| compound | symmetry | case | functional | strain energy per atom [meV per atom] | half-trace of the in-plane stress tensor (compression negative) [GPa] |
|---|---|---|---|---|---|
| triclinic Mg4TiSnO8 (magnesium titanium tin oxide) | P-1 | ε_biax = -0.5% in the (001) plane | DFT-PBEsol | 0.587 | -1.304 |